DFT results

Within r²SCAN+rVV10, a 2-atom W cluster on Si(111), with one H on each top Si atom (lowest form found, including any reaction with the surface) (remark: it reacts with the surface, and a lower structure may well be missing) is found to have a shortest W-W distance in the cluster of 2.26 Å, a shortest distance to a surface H atom of 1.73 Å, a total Hirshfeld spin moment of the cluster of 0.0 Bohr magnetons and a metal–support adhesion energy of the whole cluster, with the free cluster held in its adsorbed shape (positive if bound) of 6.01 eV.

Within r²SCAN+rVV10, W_5 on TiN(111):F, with F in all sites of the next N layer (most stable three-dimensional or standing geometry) (remark: an idealized termination) is found to have a shortest W-W distance in the cluster of 2.32 Å, a shortest distance to a surface F atom of 2.15 Å, a sum of the Bader charges of the cluster atoms of 0.92 e, a total Hirshfeld spin moment of the cluster of 0.9 Bohr magnetons and a metal–support adhesion energy of the whole cluster, with the free cluster held in its adsorbed shape (positive if bound) of 1.86 eV.

a 5-atom W cluster on α-cristobalite SiO2(101) with 4.9 NH2 per nm² (lowest heaped or upright form) was studied in r²SCAN+rVV10 (remark: may include a change of the surface itself; the surface is metastable, as it has a lower form), where its shortest W-W distance in the cluster equals 2.33 Å, its shortest distance to a surface N atom equals 2.22 Å, its sum of the Bader charges of the cluster atoms equals 0.10 e, its total Hirshfeld spin moment of the cluster equals 1.7 Bohr magnetons and its metal–support adhesion energy of the whole cluster, with the free cluster held in its adsorbed shape (positive if bound) equals 3.63 eV.

Within PBEsol, a 5-atom W cluster on bare θ-TaN(0001), ending in Ta (lowest flat-lying form) is found to have a shortest W-W distance in the cluster of 2.45 Å, a shortest distance to a surface Ta atom of 2.54 Å, a sum of the Bader charges of the cluster atoms of -1.73 e, a total Hirshfeld spin moment of the cluster of 0.0 Bohr magnetons and a metal–support adhesion energy of the whole cluster, with the free cluster held in its adsorbed shape (positive if bound) of 21.57 eV.